{"compound": "free-standing 4-cation-layer (0001) slab of hexagonal P-3m1 La₂O₃", "system": "indexed using lattice parameters 3.9, 3.9 and 6.1 Å, applied biaxial strain of -2%, nothing adsorbed", "method": "r2SCAN+rVV10", "remark": "not checked against measurements", "mean bond length in cation layer 1 (counted from the surface, mean of both faces) [Å]": 2.405, "mean bond length in cation layer 2 (counted from the surface, mean of both faces) [Å]": 2.429}
{"compound": "the gas-phase protolysis Mo(CH3O)Cl4 + CH3OH → Mo(CH3O)2Cl3 + HCl", "method": "ωB97X-D3(BJ)", "activation entropy at 298 K and 1 bar (from separated reactants, doublet path) [J/(mol K)]": -181.5, "zero-point contribution to the activation enthalpy (from separated reactants, doublet path) [kJ/mol]": -7.0}